DFT results

crystal, space group, case, method, remark, result
HgGd2, "I4/mmm, no. 139", -, r²SCAN+rVV10, -, elongation of the Wulff shape 1; particle flatness (Wulff model) 1.079; weighted surface energy γ̄ (Wulff shape) 1.16 J m-2; E_f of a 5 nm nanoparticle -0.177 eV per atom; ECS sphericity 0.95
TiYGe, "I4/mmm, no. 139", -, vdW-DF-cx, -, crystal density 5.68 g/cm3
Sr3Si2As4, C2/c, -, r2SCAN meta-GGA, -, optical dielectric constant calculated with r2SCAN 8.43
AlCdSbSe, "R3m, no. 160", -, HSE06 hybrid DFT, -, theoretical energy gap 1.27 eV
In2Mg2Te5, "C2, no. 5", (11-1) face, r²SCAN+rVV10, may be polar, surface energy σ 0.51 J m-2
Ag2SiSe3, Cmc21, V on Si's site, "the study of a defect (r²SCAN+rVV10, against HSE06's band edges)", -, defect formation energy at mid-gap under the most favorable growth conditions 0.37 eV
MoW7, "Im-3m, no. 229", "(110) face, slab: large", RPBE, -, DFT-RPBE H2O adsorption energy -0.32 eV; DFT-RPBE NH3 adsorption energy -0.71 eV; DFT-RPBE adsorption energy of H2O relative to that of NH3 0.396 eV
Sn2Zr4CN, "Pmma, no. 51", (201) face, r2SCAN meta-GGA, -, surface energy σ 1.68 J m-2
Mg2SnGeN4, Pmn21, (010) surface, r²SCAN+rVV10, -, surface energy σ 1.52 J m-2
Ba8Sr7Bi8ZnIn8O48, P1, -, B3LYP, -, magnetic moment 0.00 μB per atom
RhZrSi2, "Pnma, no. 62", neutral V_Rh, r2SCAN meta-GGA, -, vacancy-induced change in total magnetic moment 0.00 μ_B
La3PbI3, "I4132, no. 214", -, r²SCAN+rVV10, -, modulus of rigidity (G) 16 GPa; elastic modulus 41 GPa
Bi3CaBa, "Pnna, no. 52", -, "r²SCAN+rVV10, harmonic", -, "softest optical mode frequency at the Γ point (r2SCAN, negative for an unstable mode) 9 cm-1; highest Γ-point phonon frequency without LO-TO splitting (r2SCAN) 179 cm-1; min. cell-doubling phonon freq. (r2SCAN, imaginary as negative) -17 cm-1; r2SCAN most negative phonon frequency (0 if no imaginary modes) -17 cm-1; ω_max (r2SCAN) 179 cm-1"
Zr2Gd2O7, "Fd-3m, no. 227", -, r²SCAN+rVV10, with most of the surface rearranged, elongation of the Wulff shape 1; particle flatness (Wulff model) 1; weighted surface energy γ̄ (Wulff shape) 1.419 J m-2; E_f of a 5 nm nanoparticle -3.662 eV per atom; ECS sphericity 0.93
Ag5Cd8, I-43m, (110) surface, the study of adsorption in BEEF-vdW (on RPBE's structures), -, BEEF-vdW ensemble uncertainty in the O adsorption energy 0.36 eV; BEEF-vdW ensemble standard deviation of the OOH adsorption energy 0.35 eV; BEEF-vdW ensemble spread of the difference between the O* and OOH* binding energies 0.20 eV
Ba3V2O8, R-3m, -, r²SCAN+rVV10, -, ΔE_f -3.21 eV per atom